Sr2FeHfO6 [Fm-3m] by r2SCAN+U → ε_2^inter(0.5 eV) 18, ε_2^inter(0.75 eV) 11, ε_2^inter(1 eV) 0.81, ε_2^inter(1.25 eV) 0.51, ε_2^inter(1.5 eV) 0.89, ε_2^inter(2 eV) 1.0
MnAlSi [Pnma] by r2SCAN → 44 component of the elastic stiffness tensor in Voigt notation 212 GPa, 55 component of the elastic stiffness tensor in Voigt notation 208 GPa, 66 component of the elastic stiffness tensor in Voigt notation 176 GPa
PdPtSn [P63/mmc] by r2SCAN → number of 5p electrons per tin atom in filled states 2.6, centre of gravity of the occupied Sn 5p states with respect to the Fermi energy -4.40 eV
Sr3In4Ga2 [C2/m] by r2SCAN → V/N 28.8 Å³/atom
LuFe6Ga6 [Immm] by r2SCAN → Lu 5d PDOS at E_F (states/eV/Lu atom) 0.36, Lu 4f PDOS at E_F (states/eV/Lu atom) 0.002, Fe 3d PDOS at E_F (states/eV/Fe atom) 0.48, Ga 4s PDOS at E_F (states/eV/Ga atom) 0.024, Ga 4p PDOS at E_F (states/eV/Ga atom) 0.26
Y2Pt5Ga4 [Fmmm] by r2SCAN → ε_2^inter(3 eV) 9.8, ε_2^inter(5 eV) 8.1
Y5PdAu4 [P4/mmm] by r2SCAN → bandwidth of hyperbolic dispersion 0.00 eV, mean imaginary part of the interband dielectric function from 800 to 2500 nm 27
Rb3CeNd2Se6 [C2/m] by r2SCAN+rVV10 → V/N 32.4 Å³/atom